Crystal & Space group & Case & Method & Remark & Result \\
\hline
Nb$_{2}$Fe$_{3}$ & I4/mmm & - & DFT-PBEsol & - & volume per atom 13 A^3/atom \\
HfZrTiSe$_{6}$ & Cm & +1% uniaxial strain parallel to [100] & r²SCAN+D3(BJ) & - & volume per atom 24 A^3/atom \\
Au2HPSe4 & P1 & - & mBJ & - & computed minimum direct band gap 1.788 eV \\
TiTaNiCu2 & P4/nmm & - & PET-OMat-S (machine-learned potential) & - & volume per atom 14 A^3/atom \\
BaIr$_{2}$BAs & I4mm & +1.8% shear, axes [110] and [001] & r²SCAN+rVV10 & - & density of states within about 0.2 eV of the Fermi energy 0.273 states/eV per atom \\
C$_{8}$O$_{4}$Te$_{2}$ & Pnnm & +1% biaxial strain parallel to (001) & HSE06+D3 & - & lowest optical phonon frequency at Γ (imaginary shown as negative) 24.67 cm^-1 \\
InGa6N7 & R3 & - & MACE-MPA-0+D3(BJ) (machine-learned potential) & - & volume per atom 12 A^3/atom \\
C$_{4}$H$_{11}$NO$_{2}$Te & Pmn2$_{1}$ & at 6 GPa & HSE06+D3(BJ) & - & computed minimum direct band gap 3.753 eV \\
Sn$_{3}$GeO$_{8}$ & Pmmm & - & DFT-r2SCAN & - & volume per atom 11 A^3/atom \\
CaZnAs & C2/m & - & DFT-HSE06 & - & a 10.06 angstrom; length of lattice vector b 4.221 angstrom; lattice parameter c 6.628 angstrom; D$_{calc}$ 4.329 g/cm³; average nearest-neighbour interatomic distance 2.701 angstrom; β (conventional cell) 100.5 deg \\
C$_{2}$N$_{2}$ & Pbca & at 0.5 GPa & DFT (LDA) & doubtful: the cell may not be fully relaxed & direction-averaged hole mass m$_{h}$ (harmonic mean) 3.323 m₀ \\
C$_{7}$H$_{5}$Br$_{2}$NO$_{2}$ & P$\bar{1}$ & - & RS-DDH & - & computed minimum direct band gap 4.975 eV \\